Computed values

wurtzite ZnO (space group P63mc), C on O's site, charge 0, spin 1, about C1 symmetry, nucleus: O with 4 Zn at 1.97 to 2.00 Å, 3.18 Å from the atom with the most spin, mean of 2 alike by DFT-HSE06 (remark: the sign means little, as η is near 1) => ¹⁷O nuclear quadrupole coupling e²Qq/h 0.41 MHz, η 0.93
quartz (silica) (space group P3_221, no. 154), C_i, charge -1, spin 1/2, about C1 symmetry, nucleus: O with 2 Si at 1.60 to 1.63 Å, 2.83 Å from the atom with the most spin by r2SCAN on HSE06 geometries => ¹⁷O nuclear quadrupole coupling e²Qq/h -4.76 MHz, spin density integrated over the atom's Voronoi cell 0.015 electrons
anatase titanium dioxide (space group I4_1/amd, no. 141), Sn_Ti, charge +1, spin 1/2, about C2v symmetry, nucleus: O with 3 Ti at 1.92 to 1.99 Å, 2.71 Å from the atom with the most spin, mean of 4 alike by PBEsol on HSE06 geometries (remark: the sign means little, as η is near 1) => ¹⁷O nuclear quadrupole coupling e²Qq/h 1.15 MHz
B1 magnesium oxide, N_O, charge +2, spin 1/2, about C2v symmetry, nucleus: O with 6 Mg at 2.10 to 2.16 Å, 2.72 Å from the atom with the most spin, mean of 4 alike by r2SCAN on HSE06 geometries (remark: this charge is never the stable one; the sign means little, as η is near 1) => ¹⁷O nuclear quadrupole coupling e²Qq/h 0.84 MHz
m-hafnium oxide, P_Hf, charge 0, spin 1/2, about C1 symmetry, nucleus: O with 3 Hf at 2.06 to 2.16 Å, 2.76 Å from the atom with the most spin by r2SCAN on HSE06 geometries (remark: this charge is never the stable one) => ¹⁷O nuclear quadrupole coupling e²Qq/h -0.99 MHz, spin density integrated over the atom's Voronoi cell 0.030 electrons
baddeleyite (zirconia), Cu_Zr, charge +2, spin 3/2, about C1 symmetry, nucleus: O with 3 Zr at 2.08 to 2.18 Å and 1 O at 2.28 Å, 4.97 Å from the atom with the most spin by r2SCAN on HSE06 geometries (remark: a lower, rearranged state exists; the ground state is unsure) => ¹⁷O nuclear quadrupole coupling e²Qq/h -3.83 MHz, spin density integrated over the atom's Voronoi cell 0.266 electrons
zircon-type ZrSiO4, V_Zr, charge +1, spin 1/2, about C1 symmetry, nucleus: O with 1 Si at 1.70 Å and 1 Zr at 2.38 Å, with the most spin by r2SCAN on HSE06 geometries (remark: the state is in doubt) => ¹⁷O nuclear quadrupole coupling e²Qq/h -13.4 MHz, spin density integrated over the atom's Voronoi cell 0.811 electrons
θ-Al2O3 (space group C2/m), vacancy of Al, charge 0, spin 3/2, on the Al site with 4 O at a mean 1.77 Å, about C2 symmetry, nucleus: O with 2 Al at 1.90 Å, with the most spin, mean of 2 alike by r2SCAN on HSE06 geometries (remark: the ground state is unsure) => ¹⁷O nuclear quadrupole coupling e²Qq/h -14.9 MHz, spin density integrated over the atom's Voronoi cell 0.868 electrons